First-principles data

compound	system	theory	remark	⁶⁷Zn NMR quadrupolar coupling parameter C_Q [MHz]
amorphous InGaZnO4 (cooled at 3 K/ps)	Zn atom (bonded to 4 O; 3.14 Å from the defect) at interstitial H (charge +1; as a hydroxyl; nearest metals Ga at 2.5 Å, Zn at 2.7 Å, Zn at 2.7 Å, In at 2.8 Å and Zn at 2.8 Å)	LAK on r2SCAN geometries	such values missed their lab check; a learned potential made the glass	-11.2